Calculated properties

r²SCAN gives the (10-10) surface of CdSn3Se4 (space group R-3m) (3.6 Å film) an E_surf of 0.34 J/m^2. r2SCAN+D4 gives the (100) surface of SrSiAs2O8 (space group C2/m) (7.9 Å film) an E_surf of 2.20 J/m^2.